crystal	space group	case	functional	E_vac − E_CBM [eV]
Ag2PbBr4	C2/m	(110) surface, 4.2 Å film	hybrid DFT (HSE06)	4.4
(110)-oriented Rb2NaRuF6 surface	Fm-3m	film thickness 12.0 Å	DFT (r2SCAN)	4.0